Simulation summary

With hybrid DFT (HSE06), we obtain for an Al atom (bonded to 4 O at 1.72 to 1.81 Å; 4.6 Å into the amorphous Al2O3 from the interface at the Ga face (0001) of GaN) in a stack of Al2O3 film on the GaN(0001) substrate (remark: one small model of the interface; the glass has partly ordered) an Al IAO charge (ground state) of 1.35 e. Calculations on monoclinic (P21/c) Hf0.5Zr0.5O2 with Y on 6.25% of the cation sites, Ti on 3.12% of the cation sites and compensating vacancies on 1.56% of the O sites (stress-free, one quasi-random Zr15Hf14Y2TiO63 cell) with HSE06 on r2SCAN+rVV10 geometries (remark: not checked against measurements) yield a relative energy with respect to the ferroelectric Pca2_1 phase of -61.3 meV per formula unit. With r2SCAN+rVV10, we obtain for the ligand transfer O* + NbF5 → O-NbF4* + F*, which hands F to a top Hf atom (originally bonded to 5 O) on clean a-HfO2 (1.19 nm² slab cell) (remark: one patch of a glass that a learned potential made) a qTS(O) of the reacting atom (Bader) of -1.21 e, a qTS(Hf) of the reacting atom (Bader) of 2.76 e, a qTS(Nb) of the reacting atom (Bader) of 3.03 e and a qTS(F) of the reacting atom (Bader) of -0.76 e. Calculations on L12 Al3Lu(111) under a thin melt-quenched TiN layer (43 atoms/nm² layer, averaged over 2 samples, 120 Å² surface cell) with DFT (r2SCAN) (remark: not checked against measurements; a learned potential made the layer; so thin a layer can crystallize, which makes the result depend on the cell) yield a k∥-conserving fraction of electron reflection of 0.36 and a share of reflected electrons that change band of 0.41. Calculations on Ce replacing W in 2H-WSe2 (P6_3/mmc) (Δμi = 0 for all elements, relative to the elemental phases) with rev-vdW-DF2 with HSE06 band edges (remark: not checked against measurements) yield an energy of defect formation with the Fermi level at the gap centre of -0.21 eV and a ground-state defect charge for EF − EV = Eg/2 of -1 e. With hybrid DFT (HSE06), we obtain for LaCoGe3 (I4mm) (cell and coordinates from the r²SCAN meta-GGA) a (ρ₀λ)_a, constant mean free path of 22.0 ×10⁻¹⁶ Ω m², a c-axis ρ₀λ figure of merit in the constant-mean-free-path approximation of 18.3 ×10⁻¹⁶ Ω m² and a ρλ (constant λ, from direction-averaged σ) of 20.6 ×10⁻¹⁶ Ω m². Calculations on the reaction of the HF2⁻ anion with Ge(OH)2F–OGe(OH)3 (model compound for GeO2) that cleaves the Ge–O linkage in water (3 additional explicit water molecules, 1 M etchant, associative mechanism) with LC-ωPBE-D3(BJ)/SMD//B3LYP-D4 (remark: this method missed its lab check; in ωB97M-V/SMD it lies below a neighboring minimum, so is no barrier from that side) yield a Gibbs free energy of TS3 (H transfer) relative to the separated reactants at 25 °C of -8.2 kJ mol⁻¹. Calculations on the reaction AlBr2* + F* + SiBr4(g) → AlBr3* + SiFBr3(g) at a top Al atom (originally bonded to 4 F and 2 O) on amorphous AlOF (in a rebuilt form of the surface, 1.39 nm² cell) with rev-vdW-DF2//r2SCAN+rVV10 (remark: not checked against measurements; a state may be metastable; one site of one small amorphous model) yield an energy of reaction for ligand uptake of 0.52 eV. Calculations on the reaction O-H* + MoO2Cl2 → O-MoO2Cl* + HCl at a full inhibitor layer of (dimethylamino)trimethylsilane (bound by SiMe3(NMe2) + H* → SiC3H9* + C2H7N; 2.7 per nm²) on amorphous WO3 with 4.1 × 10¹⁴ OH/cm² (model of W native oxide) (1.46 nm² supercell, gas pressure 10 Pa) with transition-state theory on optB88-vdW//r2SCAN+rVV10 (remark: not checked against measurements; from a constrained structure, not a true saddle; one patch of a glass that a learned potential made; the products lie above the transition state; with estimated vibrations) yield a log10 of the net turnover frequency in s⁻¹ at 250 °C, neglecting competing reactions of -11.2, a log10 of the net turnover frequency in s⁻¹ at 400 °C, neglecting competing reactions of -8.4 and a log10 of the net turnover frequency in s⁻¹ at 550 °C, neglecting competing reactions of -6.8. Calculations on a shorted capacitor of wurtzite AlN (0001) between IrAl(110) electrodes (8 cation planes thick, CsCl-type IrAl strained to fit the film, abrupt single-domain model, planes counted from the interface that the polarization points away from) with r2SCAN+rVV10 (remark: not checked against measurements; the electrode is strained by up to 5.8%) yield a LDOS at EF (cation plane 7) of 0.0035 per eV per cation and a LDOS at EF (cation plane 8) of 0.014 per eV per cation. Calculations on gaseous SiMe2F (name: fluorodimethylsilicon) with ωB97X-D3(BJ) yield a charge on the Si atom from Hirshfeld population analysis (HPA) of 0.35 e, a Hirshfeld charge per methyl ligand of -0.07 e, a charge on the F atom from Hirshfeld population analysis (HPA) of -0.21 e, a net Hirshfeld spin population at the Si site of 0.74, an unpaired spin population on each methyl ligand from Hirshfeld analysis of 0.1 and a net Hirshfeld spin population at the F site of 0.06. With scalar-relativistic r2SCAN, we obtain for an isolated pair of neutral P and Lu atoms (lowest electronic state found, spin-unrestricted) a 2M_S at R = 0.6 Å of 2, a 2M_S at R = 0.7 Å of 2, a 2M_S at R = 0.8 Å of 2, a 2M_S at R = 0.9 Å of 2, a 2M_S at R = 1 Å of 2 and a 2M_S at R = 1.1 Å of 2. With r2SCAN + SOC, we obtain for Zr3Al (Pm-3m) (r2SCAN structure) a ρ₀λ product (constant mean free path approximation) of 14.6 ×10⁻¹⁶ Ω m². Calculations on Cu replacing Si in quartz (SiO2) (P3_221) (charge +1, spin 2, about C2 symmetry, nucleus: Cu with 4 O at 1.74 to 1.99 Å, part of the defect and with the most spin) with DD-PBE0 on HSE06 geometries (remark: transition-metal guests' couplings missed their lab check; a lower, rearranged state exists; the orbital term is left out, and may be large) yield an axial hyperfine parameter b of copper-63 (A∥ = a_iso + 2b) of 90.0 MHz. Calculations on the initial uptake of MoCl5 after the inhibitor (dimethylamino)dimethyl(octyl)silane (100 Pa; a full layer wherever it stays) on bare W(110) versus amorphous Si3N4 with 4.3 NH2 and 4.3 NH per nm² (precursor at 10 Pa) with transition-state theory on rev-vdW-DF2//r2SCAN+rVV10 (no better than guessing on published processes) (remark: this method missed its lab check on sticking probabilities; first steps on ideal surfaces, not a film's selectivity; one patch of a glass that a learned potential made; the slab has a lower form; this approach missed its lab check on selectivity; uptake on Si3N4 may be too high; uptake on W(110) may be too high) yield a log10 uptake rate on W(110) minus log10 uptake rate on Si3N4 at 250 °C of 0.0 and a log10 uptake rate on W(110) minus log10 uptake rate on Si3N4 at 400 °C of 0.5. Calculations on Al0.67Sc0.33N (wurtzite), Ga content 8.33% of cation sites (cell relaxed to zero stress, single Al28Sc16Ga4N48 SQS, all units switched together via the layered hexagonal phase) with r2SCAN+rVV10 (remark: this method missed its lab check; real films switch at far lower fields) yield an intrinsic Ec from the steepest slope of the path (forward) of 13.5 MV/cm and a theoretical intrinsic coercivity from the steepest slope of the polarization-reversal path, backward of 13.7 MV/cm. Calculations on nitrogen-doped diamond (Fd-3m, 0.781% of C sites substituted, 1.4×10²¹ cm⁻³) (ordered doping, neutral 3m-symmetry centers, lattice parameters constrained to undoped r2SCAN values, excluding spin-orbit coupling) with HSE06 on r2SCAN geometries (remark: not checked against measurements; one dopant per cell can't show mixed charge states) yield a free carriers per dopant in the host bands of 0.00. With r2SCAN+rVV10, we obtain for the reaction HfCp(NMe2)3 → Hf(C5H5)(NMe2)2* + NMe2* (HfCp(NMe2)3 = (cyclopentadienyl)tris(dimethylamido)hafnium) at a full inhibitor layer of CF3COOH (bound by CF3COOH → C2O2F3* + ½ H2; 6.1 per nm²), less one molecule per cell, on bare Cu(111) slab (in-plane cell area 1.48 nm²) (remark: not checked against measurements; a surface atom is drawn up, over an unknown barrier; the inhibitors move aside, over an unknown barrier) an adsorbed-product state energy with respect to the isolated reactants of -0.15 eV. Calculations on monoclinic P21/c ZrO2 with 12.5% cation-site Lu doping and 3.12% of O sites vacant for charge compensation (unstressed, disorder represented by a single Zr28Lu4O62 quasirandom cell) with hybrid DFT (HSE06) yield a mean static dielectric constant at fixed strain of 18.5, a smallest principal value of εr^S (static) of 16.0, an intermediate principal component of the static permittivity tensor (clamped) of 19.5 and a largest principal static dielectric constant at fixed strain of 20.0. With r2SCAN-D4//ωB97X-D3(BJ), we obtain for the gas-phase EI fragmentation SiH3(NC4H8) + e⁻ → [SiH2(NC4H8)]⁺ + H + 2e⁻ (ligand: pyrrolidino) (remark: not checked against measurements) a thermochemical threshold Eth(0 K) of 9.83 eV. Calculations on the etch step (*Si)GeH(OH)2 + HCl(g) → *SiH + GeHCl(OH)2(g) (HCl breaking the last Ge-Si back bond) on H-terminated Si(111) (one H per surface Si atom) (A_cell = 1.15 nm²) with transition-state theory on RPBE//r2SCAN+rVV10 (remark: r2SCAN+rVV10 missed its lab check on barriers) yield a log10 reaction rate (s⁻¹ per free site, from gas, 1 Torr, 25 °C) of -25.7, a log10 reaction rate (s⁻¹ per free site, from gas, 1 Torr, 250 °C) of -13.8 and a log10 reaction rate (s⁻¹ per free site, from gas, 1 Torr, 600 °C) of -7.3. Calculations on the reaction CO2* → CO* + O* on Co(0001) with rev-vdW-DF2 (remark: this method missed its lab check) yield a barrier height from the adsorbed reactant to the transition state of 0.23 eV and a transition-state energy referenced to the vapor-phase reactant of 0.07 eV. Calculations on the bond scission of adsorbed SiCl2SiCl3 that gives SiCl3* and SiCl2* on the Si-terminated (110) surface of Mo3Si with harmonic transition-state theory on RPBE//rev-vdW-DF2 yield a log10 of the forward rate coefficient in s⁻¹ at 200 °C of 7.5, a log10 of the forward rate coefficient in s⁻¹ at 300 °C of 8.4, a log10 of the forward rate coefficient in s⁻¹ at 400 °C of 9.1 and a log10 kb (s⁻¹ per site, unit coverages) at 300 °C of 2.7. Calculations on a Zn atom (bonded to 4 O; 3.75 Å from the defect) at an O vacancy (charge 0; the missing O was bonded to 2 In and 1 Zn; nearest metals In at 1.4 Å, In at 2.1 Å, Zn at 2.2 Å, In at 3.2 Å and Zn at 3.3 Å) in In-Ga-Zn oxide (amorphous, 5:1:3 metal atomic ratio) with HSE06 on r2SCAN geometries (remark: such values missed their lab check; a learned potential made the glass; the sign means little, as η is near 1) yield a C_Q (e²qQ/h) of ⁶⁷Zn of -14.9 MHz. With ωB97M-V//r2SCAN+rVV10, we obtain for WCl5(ads) on β-Si3N4(0001), surface termination 6.0 NH2/nm² + 6.0 NH/nm² (adsorbed as the whole molecule, 0.67 per square nanometre) (remark: not checked against measurements) an adsorption energy (negative if bound) of -1.64 eV. Calculations on polar orthorhombic (Pca21) ZrO2 with Y on 6.25% of the cation sites and Ta on 6.25% of the cation sites (stress-free, one quasi-random Zr28Y2Ta2O64 cell, uniform polarization reversal through the tetragonal structure) with DFT (LDA) (remark: not checked against measurements) yield a polarization switching barrier of 32.7 meV per formula unit, a relative energy of the reversed state (initial state = 0, dopants not redistributed) of -3.4 meV per formula unit and a Ps along c (ΔP/2) of 55.8 μC/cm2. With rev-vdW-DF2, we obtain for Ni(Me-amd)2 adsorbed on Ni-terminated δ-Ni2Si(100) (axes b < a < c) (Me-amd: N,N'-dimethylacetamidinate) (remark: this method missed its lab check) an adsorption energy E_ads (negative = bound) of -4.35 eV and an E_f (vs. Ni(s), CH4(g), NH3(g), H2(g)) of 6.09 eV. Calculations on the third intermediate in the aqueous cleavage of the Ge-Sn bond of GeF3-SnH3 (a cluster model of GeSn) by HF (3 further explicit waters, etchant at 1 mol/L, associative path; at this point: with the bond broken and a new group on the center) with B3LYP-D4/C-PCM yield a Ge-Sn bond distance (bond to the leaving group) of 4.808 Å, a Ge–O bond distance (new bond) of 1.927 Å and a ∠(new ligand–central atom–leaving group) of 52 degrees. Calculations on aqueous [Co(CH4N2O)(H2O)5]²⁺ (octahedral, quartet, ligand bound by 1 carbonyl O; ligand, in any protonation state: urea) with ωB97M-V/SMD//B3LYP-D4 with no outer waters yield an intrinsic atomic orbital partial charge on cobalt of 1.43 e, an intrinsic atomic orbital charge on the urea ligand of 0.10 e, an average IAO charge per water ligand of 0.09 e, an IAO charge on the most positive H of 0.437 e and a spin population on Co of 2.80. Calculations on Al0.67Sc0.33N (wurtzite), Lu content 12.5% of cation sites (cell relaxed to zero stress, single Al26Sc16Lu6N48 SQS, all units switched together via the layered hexagonal phase) with DFT (LDA) (remark: not checked against measurements) yield a polarization switching barrier of 34.9 meV per formula unit, a relative energy of the reversed state (initial state = 0, dopants not redistributed) of 4.8 meV per formula unit and a Ps along c (ΔP/2) of 88.6 μC/cm2. With transition-state theory on optB88-vdW//r2SCAN+rVV10, we obtain for the reaction HfCp2Me2 → Hf(C5H5)2Me* + Me* (HfCp2Me2 = bis(cyclopentadienyl)dimethylhafnium) at a full inhibitor layer of acetic acid (bound by AcOH → C2H3O2* + ½ H2; 7.4 per nm²), less one molecule per cell, on bare W(110) (1.48 nm² cell, gas at 10 Pa) (remark: not checked against measurements; from a constrained structure, not a true saddle; the final products' energy is unknown; the inhibitors move aside, over an unknown barrier; with estimated vibrations) a log10 of the net turnover frequency in s⁻¹ at 150 °C, neglecting competing reactions of -62.0, a log10 of the net turnover frequency in s⁻¹ at 250 °C, neglecting competing reactions of -50.9 and a log10 of the net turnover frequency in s⁻¹ at 350 °C, neglecting competing reactions of -43.4. Calculations on polar Pca2₁ Hf0.5Zr0.5O2 containing Ca on 6.25% of cation sites together with compensating O-site vacancies on 3.12% of O sites ((111) epitaxial film, 0% biaxial strain, alloy modeled by one Hf15Zr15Ca2O62 SQS) with r2SCAN+rVV10 (remark: not checked against measurements) yield a mean static dielectric constant at fixed strain of 22.8, a static relative permittivity εr along the film normal at constant strain of 23.3, an average high-frequency dielectric constant ε∞ of 4.76, an εaa(0) at fixed strain, a being the long axis of 19.9, a constant-strain static dielectric constant, b-axis component of 23.3 and a static dielectric constant parallel to the polarization axis c at constant strain of 25.3.